1. reaction Ir(MeCp)(cod)* + O* → Ir(MeCp)* + cyclo[CH(O)CH2CH2CHCHCH2CH2CH]* on Ir(111) precovered with 7.4 O per nm², 1.61 nm² cell, cod: 1,5-cyclooctadiene: harmonic transition-state theory on RPBE//rev-vdW-DF2 (remark: includes a transfer of charge that depends on the cell, and is probably overstated; DFT didn't follow the whole path; may be too fast, as any rise to the separated fragments isn't counted) base-10 logarithm of the per-site forward rate constant in s⁻¹ at 200 °C and unit coverages -12.4, base-10 logarithm of the per-site forward rate constant in s⁻¹ at 300 °C and unit coverages -7.8, base-10 logarithm of the per-site forward rate constant in s⁻¹ at 400 °C and unit coverages -4.6
2. the reaction Rh(CH2CHCHCH2)(Cp)* → Rh(Cp)* + CH2CHCHCH2* on Rh(211) precovered with 7.9 O per nm², 1.78 nm² cell: harmonic transition-state theory on rev-vdW-DF2 (remark: this method missed its lab check on clean surfaces' barriers; the surface itself rearranges; the layer rearranges into a higher form than its reference, and a lower one may exist; only an estimate, as no saddle converged; may be too fast, as any rise to the separated fragments isn't counted) log₁₀ of the forward rate constant kf (s⁻¹) at 200 °C 7.5, log₁₀ of the forward rate constant kf (s⁻¹) at 300 °C 8.5, log₁₀ of the forward rate constant kf (s⁻¹) at 400 °C 9.3, log10 of the reactive sticking coefficient at 300 °C, neglecting site blocking by the layer 0.0
3. the reaction Al(CH2CHCH2)(CH3)2* → Al(CH2CHCH2)(CH3)* + CH3* on Al-terminated Ni2Al3(10-11): harmonic transition-state theory on rev-vdW-DF2 (remark: this method missed its lab check on barriers) log₁₀ of the forward rate constant kf (s⁻¹) at 200 °C 8.6, log₁₀ of the forward rate constant kf (s⁻¹) at 300 °C 9.2, log₁₀ of the forward rate constant kf (s⁻¹) at 400 °C 9.7, log10 of the backward rate constant in site⁻¹ s⁻¹ at 300 °C and unit coverages 5.8, log10 of the reactive sticking coefficient at 300 °C 0.0
4. dissociation of adsorbed H2 into 2 adsorbed H atoms on Ru(10-15) at a H precoverage of 14.8 nm⁻², 1.35 nm² cell: harmonic transition-state theory on rev-vdW-DF2 (remark: this method missed its lab check on clean surfaces' barriers; an adsorbed state may be short-lived; it may split as it lands; the layer has a lower arrangement that the search missed) log₁₀ of the forward rate constant kf (s⁻¹) at 200 °C 12.9, log₁₀ of the forward rate constant kf (s⁻¹) at 300 °C 12.9, log₁₀ of the forward rate constant kf (s⁻¹) at 400 °C 13.0
5. the reaction CH3C(CH)O* → CH3CCH* + O* on Al-terminated NiAl(100): harmonic transition-state theory on RPBE//rev-vdW-DF2 (remark: the surface itself rearranges) log₁₀ of the forward rate constant kf (s⁻¹) at 200 °C 4.6, log₁₀ of the forward rate constant kf (s⁻¹) at 300 °C 5.9, log₁₀ of the forward rate constant kf (s⁻¹) at 400 °C 6.8, log10 of the backward rate constant in site⁻¹ s⁻¹ at 300 °C and unit coverages -0.2
6. surface reaction NbI5_ad → NbI4_ad + I_ad on Si-terminated NbSi2(10-12) in the presence of 9.8 coadsorbed H per nm², 1.53 nm² cell: harmonic transition-state theory on rev-vdW-DF2 (remark: this method missed its lab check on clean surfaces' barriers; the surface itself rearranges; the layer rearranges into a higher form than its reference, and a lower one may exist; may be too fast, as any rise to the separated fragments isn't counted) log₁₀ of the forward rate constant kf (s⁻¹) at 200 °C 10.1, log₁₀ of the forward rate constant kf (s⁻¹) at 300 °C 10.6, log₁₀ of the forward rate constant kf (s⁻¹) at 400 °C 10.9
7. the reaction (CH3)2NNH2* → N(CH3)2* + NH2* on Mo(110) precovered with 2.9 (CH3)3CN per nm², 1.75 nm² cell: harmonic transition-state theory on optB88-vdW//rev-vdW-DF2 (remark: the same calculation in rev-vdW-DF2 missed its lab check on clean surfaces' barriers; may be too fast, as any rise to the separated fragments isn't counted) log₁₀ of the forward rate constant kf (s⁻¹) at 200 °C 9.1, log₁₀ of the forward rate constant kf (s⁻¹) at 300 °C 9.7, log₁₀ of the forward rate constant kf (s⁻¹) at 400 °C 10.1
8. dissociation of adsorbed CCHCH2CHC into adsorbed CCHCHCHC and H on Pt(111): harmonic transition-state theory on RPBE//rev-vdW-DF2 log₁₀ of the forward rate constant kf (s⁻¹) at 200 °C 1.3, log₁₀ of the forward rate constant kf (s⁻¹) at 300 °C 3.4, log₁₀ of the forward rate constant kf (s⁻¹) at 400 °C 4.9, log10 of the backward rate constant in site⁻¹ s⁻¹ at 300 °C and unit coverages 1.0